Computed values

Crystal, Symmetry, Method, Formation energy [eV/atom], experiment
AlB4N4P, No. 8, rev-vdW-DF2, -0.74, -
Mg2Fe21Ge6, Fm-3m, PBE, 0.17, -
SnO2, No. 154, r2SCAN, -1.45, "SnO2 (tetragonal, P42/mnm): formation enthalpy -580.7 kJ/mol (298 K)"
Pt3Pd3Si2, Pmmm, PBE, -0.39, -
PdAg3, Cmmm, PET-OMat-S (machine-learned potential), -0.06, -
Y3AlO6, No. 8, PBE, -3.34, -
Lu2ScAlO6, No. 187, PBEsol, -3.43, -
GaAlS3, No. 74, PBEsol, -0.72, -
KLaZr2O6, No. 121, PBEsol, -3.29, -
ZrWN, P4/nmm, PBEsol, -0.30, -
Sn7SiC8, P3m1, rev-vdW-DF2, 1.00, -
AgGaMnO4, No. 63, PBE+U, -1.49, -
Bi4O3S3, C2, r²SCAN+D3(BJ)-ATM, -0.80, -
ZrTi2Nb2N5, No. 44, PET-OMat-S (machine-learned potential), -1.43, -
LaYAl2O6, No. 155, PBEsol, -3.40, -
NbWSe2Te2, No. 156, PBE+D3(BJ), -0.46, -